Relaxed structures from a DFT study of these cases:
- Nb in place of one Cu atom in the top plane of the Cu(110) surface
- Nb in place of one Cu atom 1.2 Å below the Cu(110) surface
- Nb in place of one Cu atom 2.5 Å below the Cu(110) surface
- Nb in place of one Cu atom 3.7 Å below the Cu(110) surface

They can include metastable forms, forms that only their symmetry keeps from distorting, and reference structures, such as a clean host or a free molecule. Many lattices were held, and may come from another functional. Learned potentials proposed many of the starting structures, and made any amorphous part.

A slab (53 Cu and 1 Nb atoms), relaxed in rev-vdW-DF2 with the first 18 atoms held:
54
Lattice="7.6515 0 0 -2.5505 7.2139 0 0 0 23.7" pbc="T T F"
Cu 0 0 5.5
Cu 3.401 1.202 5.5
Cu -0.85 2.405 5.5
Cu 2.551 3.607 5.5
Cu -1.7 4.809 5.5
Cu 1.7 6.012 5.5
Cu 5.526 0.601 6.775
Cu 1.275 1.803 6.775
Cu 4.676 3.006 6.775
Cu 0.425 4.208 6.775
Cu 3.826 5.41 6.775
Cu -0.425 6.613 6.775
Cu 0 0 8.05
Cu 3.401 1.202 8.05
Cu -0.85 2.405 8.05
Cu 2.551 3.607 8.05
Cu -1.7 4.809 8.05
Cu 1.7 6.012 8.05
Cu 5.531 0.603 9.329
Cu 1.276 1.804 9.326
Cu 4.678 3.004 9.325
Cu 0.424 4.209 9.325
Cu 3.825 5.409 9.326
Cu -0.43 6.61 9.329
Cu 0 0 10.608
Cu 3.402 1.202 10.602
Cu 6.799 2.405 10.604
Cu 2.551 3.607 10.601
Cu -1.697 4.808 10.604
Cu 1.699 6.01 10.602
Cu 5.528 0.602 11.882
Cu 1.264 1.795 11.878
Cu 4.676 3.003 11.885
Cu 0.426 4.209 11.885
Cu 3.837 5.417 11.878
Cu -0.426 6.611 11.882
Cu 3.392 1.199 13.139
Cu -0.847 2.406 13.146
Cu 2.551 3.606 13.126
Cu 5.947 4.806 13.146
Cu 1.711 6.013 13.139
Cu -2.551 7.213 13.201
Cu 5.51 0.611 14.477
Cu 1.283 1.817 14.479
Cu 4.658 2.994 14.461
Cu 0.443 4.218 14.46
Cu 3.818 5.396 14.482
Cu -0.409 6.601 14.474
Cu 3.37 1.187 15.641
Cu 6.787 2.442 15.626
Cu 2.55 3.606 15.627
Cu -1.685 4.771 15.626
Cu 1.728 6.026 15.641
Nb 0.002 0 15.805

A slab (53 Cu and 1 Nb atoms), relaxed in rev-vdW-DF2 with the first 18 atoms held:
54
Lattice="7.6515 0 0 -2.5505 7.2139 0 0 0 23.7" pbc="T T F"
Cu 0 0 5.5
Cu 3.401 1.202 5.5
Cu -0.85 2.405 5.5
Cu 2.551 3.607 5.5
Cu -1.7 4.809 5.5
Cu 1.7 6.012 5.5
Cu 5.526 0.601 6.775
Cu 1.275 1.803 6.775
Cu 4.676 3.006 6.775
Cu 0.425 4.208 6.775
Cu 3.826 5.41 6.775
Cu -0.425 6.613 6.775
Cu 0 0 8.05
Cu 3.401 1.202 8.05
Cu -0.85 2.405 8.05
Cu 2.551 3.607 8.05
Cu -1.7 4.809 8.05
Cu 1.7 6.012 8.05
Cu 5.526 0.602 9.329
Cu 1.281 1.801 9.336
Cu 4.676 3.006 9.329
Cu 0.425 4.209 9.32
Cu 3.826 5.41 9.329
Cu -0.431 6.615 9.336
Cu 0.004 0.001 10.619
Cu 3.396 1.201 10.619
Cu -0.834 2.408 10.594
Cu 2.55 3.605 10.609
Cu -1.7 4.811 10.609
Cu 1.685 6.009 10.594
Cu 5.526 0.601 11.867
Cu 1.28 1.804 11.925
Cu 4.688 2.998 11.881
Cu 0.425 4.209 11.897
Cu 3.814 5.418 11.881
Cu -0.43 6.612 11.925
Cu 6.802 2.38 13.148
Cu 1.7 6.036 13.147
Cu 0.005 0.001 13.176
Cu 3.395 1.2 13.177
Cu 2.577 3.597 13.163
Cu 5.924 4.819 13.163
Cu 5.526 0.601 14.439
Cu 4.698 3.001 14.462
Cu 3.804 5.414 14.462
Cu 1.289 1.781 14.579
Nb 0.426 4.208 14.596
Cu -0.439 6.636 14.579
Cu 3.46 1.214 15.676
Cu 6.707 2.348 15.749
Cu 1.796 6.069 15.749
Cu 5.041 7.202 15.676
Cu 2.658 3.608 15.76
Cu 5.843 4.808 15.759

A slab (53 Cu and 1 Nb atoms), relaxed in rev-vdW-DF2 with the first 18 atoms held:
54
Lattice="7.6515 0 0 -2.5505 7.2139 0 0 0 23.7" pbc="T T F"
Cu 0 0 5.5
Cu 3.401 1.202 5.5
Cu -0.85 2.405 5.5
Cu 2.551 3.607 5.5
Cu -1.7 4.809 5.5
Cu 1.7 6.012 5.5
Cu 5.526 0.601 6.775
Cu 1.275 1.803 6.775
Cu 4.676 3.006 6.775
Cu 0.425 4.208 6.775
Cu 3.826 5.41 6.775
Cu -0.425 6.613 6.775
Cu 0 0 8.05
Cu 3.401 1.202 8.05
Cu -0.85 2.405 8.05
Cu 2.551 3.607 8.05
Cu -1.7 4.809 8.05
Cu 1.7 6.012 8.05
Cu 5.521 0.604 9.326
Cu 1.265 1.801 9.316
Cu 4.68 3.004 9.335
Cu 0.421 4.21 9.335
Cu 3.836 5.412 9.316
Cu -0.42 6.61 9.326
Cu 0 0 10.59
Cu 3.387 1.207 10.597
Cu -0.847 2.401 10.622
Cu 2.551 3.606 10.586
Cu 5.948 4.813 10.622
Cu 1.715 6.007 10.597
Cu 5.485 0.606 11.883
Cu 1.302 1.836 11.885
Cu 4.662 2.998 11.898
Cu 0.44 4.214 11.898
Cu 3.799 5.376 11.885
Cu -0.383 6.606 11.883
Cu 3.388 1.199 13.184
Cu 6.785 2.435 13.163
Cu 2.551 3.606 13.188
Cu -1.683 4.775 13.163
Cu 1.714 6.014 13.184
Nb -2.55 7.212 13.254
Cu 1.311 1.847 14.542
Cu 4.656 2.992 14.508
Cu 0.446 4.22 14.507
Cu 3.79 5.364 14.543
Cu 5.47 0.595 14.556
Cu -0.368 6.617 14.555
Cu -0.849 2.408 15.63
Cu 5.951 4.806 15.628
Cu 3.396 1.211 15.716
Cu 2.55 3.606 15.736
Cu 1.706 6.001 15.716
Cu 0 0 15.772

A slab (53 Cu and 1 Nb atoms), relaxed in rev-vdW-DF2 with the first 18 atoms held:
54
Lattice="7.6515 0 0 -2.5505 7.2139 0 0 0 23.7" pbc="T T F"
Cu 0 0 5.5
Cu 3.401 1.202 5.5
Cu -0.85 2.405 5.5
Cu 2.551 3.607 5.5
Cu -1.7 4.809 5.5
Cu 1.7 6.012 5.5
Cu 5.526 0.601 6.775
Cu 1.275 1.803 6.775
Cu 4.676 3.006 6.775
Cu 0.425 4.208 6.775
Cu 3.826 5.41 6.775
Cu -0.425 6.613 6.775
Cu 0 0 8.05
Cu 3.401 1.202 8.05
Cu -0.85 2.405 8.05
Cu 2.551 3.607 8.05
Cu -1.7 4.809 8.05
Cu 1.7 6.012 8.05
Cu 5.542 0.595 9.327
Cu 1.275 1.803 9.31
Cu 4.661 3.011 9.327
Cu 3.826 5.41 9.317
Cu 0.425 4.208 9.352
Cu -0.425 6.613 9.352
Cu 3.453 1.189 10.615
Cu 6.75 2.417 10.615
Cu 2.573 3.647 10.614
Cu 5.939 4.803 10.631
Cu 1.713 6.017 10.631
Cu 5.079 7.173 10.614
Cu 5.549 0.603 11.936
Nb 1.276 1.803 11.942
Cu 4.654 3.003 11.936
Cu 0.41 4.237 11.933
Cu 3.826 5.41 11.934
Cu -0.409 6.582 11.933
Cu 5.928 4.795 13.214
Cu 1.724 6.023 13.214
Cu 3.464 1.197 13.253
Cu 6.739 2.408 13.253
Cu 2.588 3.654 13.259
Cu 5.064 7.165 13.258
Cu 0.428 4.197 14.509
Cu -0.427 6.622 14.509
Cu 5.546 0.595 14.603
Cu 1.276 1.803 14.594
Cu 4.656 3.011 14.603
Cu 3.826 5.41 14.612
Cu 3.392 1.191 15.741
Cu -0.841 2.414 15.74
Cu -1.659 4.823 15.698
Cu 1.66 5.997 15.698
Cu 0.04 0.003 15.765
Cu 2.511 3.602 15.765
